Simulation summary

Task: estimate the LAK result for tetragonal caesium superoxide (space group I4/mmm) (remark: doubtful: the average over energy may be far from the value at the Fermi level itself, and can even change the other way).
Answer: density of states within about 0.2 eV of the Fermi level 2.275 states/eV per atom

Task: estimate the TM result for V4Mo3Rh (space group P4/mmm).
Answer: density of states within about 0.2 eV of the Fermi level 0.901 states/eV per atom

Q: What does r²SCAN give for U2AsN2 (space group P-3m1)?
A: The density of states within about 0.2 eV of the Fermi level is 0.593 states/eV per atom, the spin polarisation near the Fermi level is 99.99 %, the shear modulus (Hill average) is 80.30 GPa, the Young's modulus (Hill average) is 200.6 GPa, the elastic constant C11 is 231.6 GPa and the elastic constant C12 is 89.17 GPa.

Q: What does SOGGA give for FeNiSe (space group P-3m1)?
A: The density of states within about 0.2 eV of the Fermi level is 0.743 states/eV per atom, the spin polarisation near the Fermi level is -10.36 % and the largest spin moment on one atom is 2.598 μB.

Task: estimate the MS-B86bl result for MnNi2InN (space group P4/mmm).
Answer: density of states within about 0.2 eV of the Fermi level 0.473 states/eV per atom, spin polarisation near the Fermi level -40.21 % and largest spin moment on one atom 3.051 μB

Q: What does GGA-PBEsol give for Au2Sn3 (space group P6_3/mmc)?
A: The density of states within about 0.2 eV of the Fermi level is 0.437 states/eV per atom.

Task: estimate the LDA result for ordered Ta0.25Nb0.75B (space group Pm-3m) (ε_[110] = -0.8%, uniaxial).
Answer: density of states within about 0.2 eV of the Fermi level 0.217 states/eV per atom

Q: What does OFR2 give for Sc6RuTe2 (space group P-62m)?
A: The density of states within about 0.2 eV of the Fermi level is 0.997 states/eV per atom.

Task: estimate the r2SCAN-L result for ordered Sr0.5Ca0.5MgAg2 (space group Pmm2).
Answer: density of states within about 0.2 eV of the Fermi level 0.470 states/eV per atom

Q: What does GGA-PBEsol give for Hf6NiGa2 (space group P-62m) (-1.5% uniaxial strain along [0001])?
A: The density of states within about 0.2 eV of the Fermi level is 1.008 states/eV per atom and the uniaxial stress, positive in tension is -2.562 GPa.

Q: What does r2SCAN+rVV10 give for PdInF6 (space group C2/m) (remark: doubtful: the average over energy may be far from the value at the Fermi level itself, and can even change the other way)?
A: The density of states within about 0.2 eV of the Fermi level is 0.625 states/eV per atom.

Q: What does vdW-DF-cx give for SnMoS4 (space group Cm) (on the lattice of SnMoSe4)?
A: The density of states within about 0.2 eV of the Fermi level is 0.344 states/eV per atom.

Task: estimate the HSEsol result for SrPd2Si2 (space group P4/nmm).
Answer: density of states within about 0.2 eV of the Fermi level 0.359 states/eV per atom

Task: estimate the MS2 result for TaNb3Mo3Al (space group R3).
Answer: density of states within about 0.2 eV of the Fermi level 0.611 states/eV per atom

Q: What does GAM give for In4N2AsSb (space group P-4m2) (ε_[100] = +1%, uniaxial)?
A: The density of states within about 0.2 eV of the Fermi level is 0.249 states/eV per atom.

Q: What does PBEsol+SOC give for Co2NiIn (space group P4/mmm)?
A: The density of states within about 0.2 eV of the Fermi level is 1.394 states/eV per atom, the largest spin moment on one atom is 1.499 μB and the largest orbital moment on one atom, in size is 0.100 μB.

Q: What does PBEsol+SOC give for NaAc2FeSe6 (space group Fm-3m)?
A: The density of states within about 0.2 eV of the Fermi level is 0.790 states/eV per atom, the largest spin moment on one atom is 1.946 μB and the largest orbital moment on one atom, in size is 0.088 μB.

Q: What does LDA give for InGa3N3Sb (space group Cm)?
A: The density of states within about 0.2 eV of the Fermi level is 0.486 states/eV per atom.

Q: What does MS2 give for rock-salt molybdenum monocarbide?
A: The density of states within about 0.2 eV of the Fermi level is 0.646 states/eV per atom, the mean Fermi velocity is 5.634 10⁵ m/s and the energy relative to the WC type structure is 308.9 meV/atom.

Task: estimate the r²SCAN result for TaMoCo5Pt (space group P4/mmm).
Answer: density of states within about 0.2 eV of the Fermi level 0.393 states/eV per atom, spin polarisation near the Fermi level -33.56 % and largest spin moment on one atom 0.630 μB

Q: What does LDA (VWN) give for MnAu6Ag2 (space group C2/m) (+2.4% biaxial strain in the (100) plane)?
A: The density of states within about 0.2 eV of the Fermi level is 0.331 states/eV per atom, the spin polarisation near the Fermi level is -8.80 % and the largest spin moment on one atom is 4.029 μB.

Q: What does BEEF-vdW give for SnAg2SbBi2 (space group Cm)?
A: The density of states within about 0.2 eV of the Fermi level is 0.403 states/eV per atom.

Q: What does HSE give for LaPd5 (space group F-43m)?
A: The density of states within about 0.2 eV of the Fermi level is 0.536 states/eV per atom, the shear modulus (Hill average) is 31.67 GPa, the Young's modulus (Hill average) is 87.65 GPa, the elastic constant C11 is 160.9 GPa, the elastic constant C12 is 108.2 GPa and the elastic constant C44 is 35.77 GPa.

Task: estimate the SG4 result for PbSnCd2Se4 (space group R3m) (on the lattice of PbSnZn2Se4).
Answer: density of states within about 0.2 eV of the Fermi level 0.060 states/eV per atom

Q: What does r²SCAN give for YNiAl4Ge2 (space group R-3m)?
A: The density of states within about 0.2 eV of the Fermi level is 0.167 states/eV per atom.

Task: estimate the r²SCAN result for stannous sulfide (space group P6_3/mmc).
Answer: density of states within about 0.2 eV of the Fermi level 0.138 states/eV per atom

Q: What does PBEsol+SOC give for Co5CuAl4 (space group P4/mmm)?
A: The density of states within about 0.2 eV of the Fermi level is 0.712 states/eV per atom, the largest spin moment on one atom is 0.438 μB and the largest orbital moment on one atom, in size is 0.023 μB.

Q: What does HSE give for MgPtPd2 (space group P4/mmm)?
A: The density of states within about 0.2 eV of the Fermi level is 0.628 states/eV per atom, the mean Fermi velocity is 5.027 10⁵ m/s, the shear modulus (Hill average) is 50.11 GPa, the Young's modulus (Hill average) is 135.7 GPa, the elastic constant C11 is 193.3 GPa and the elastic constant C12 is 127.6 GPa.

Task: estimate the r2SCAN+rVV10 result for TaMoAsP (space group Imm2) (+1.5% uniaxial strain along [100], other dimensions held).
Answer: density of states within about 0.2 eV of the Fermi level 0.361 states/eV per atom and mean Fermi velocity 5.014 10⁵ m/s

Task: estimate the HSE result for In3Al2N2As3 (space group R3m) (biaxially strained by +2.4% in the (0001) plane).
Answer: density of states within about 0.2 eV of the Fermi level 0.044 states/eV per atom

Task: estimate the GGA-PBEsol result for Ni7Pb (space group Fm-3m).
Answer: density of states within about 0.2 eV of the Fermi level 1.444 states/eV per atom, spin polarisation near the Fermi level -63.17 % and largest spin moment on one atom 0.581 μB

Q: What does GGA-PBEsol give for CoPb (space group C2/m)?
A: The density of states within about 0.2 eV of the Fermi level is 0.824 states/eV per atom.